Computed values

compound, system, theory, remark, "relaxed depth of the H that stays, relative to the highest host atom, positive downward [angstrom]", "number of the slab's bonds left broken between the atoms that remain, after relaxing", count of newly formed bonds among the remaining slab atoms after relaxation
rearranged amorphous Si₃N₄ with NH₂ and NH groups, "one impact of a neutral 5 eV H atom, incident along the normal, aimed at a point 0.1 Å from the highest Si atom, on a line that passes 0.60 Å from H 0.7 Å above the top and 0.66 Å from N at the top, slab at 0 K", r2SCAN molecular dynamics, "not checked against measurements; a longer run might end differently; one trajectory, not a mean; a learned potential made the glass", -0.2, 0.00, 0.00